Compound	Space group	Functional	Formation enthalpy [eV/atom]
cubic Ba4GeBr4	#215	DFT (LDA)	-1.66
orthorhombic VFe2Sn	#40	DFT (PBE)	0.03